First-principles data

ThHf3Pd12 [P-3m1] by MACE-MPA-0 (machine-learned potential) => V/N 16.8 A^3/atom